With LAK on r2SCAN geometries, we obtain for an O atom (bonded to 1 Ga and 3 Zn at 1.87 to 2.03 Å) in non-crystalline InGaZnO₄ (melt-quench model no. 8, without defects) (remark: such values missed their lab check; a learned potential made the glass) a C_Q(¹⁷O) of -2.47 MHz.
With DFT (r2SCAN), we obtain for an interstitial N₂ molecule in amorphous In-Ga-Zn oxide (In:Ga:Zn = 1:2:1) (charge 0, as an N2 molecule, with N bonded to no metal, and N bonded to In at 2.50 Å) (remark: a learned potential made the glass) a d(N–N) of 1.093 Å, a maximum harmonic wavenumber ν̃_max of the defect atoms, host held fixed of 2397 1/cm and a mean Bader charge on those nitrogen atoms of -0.03 e.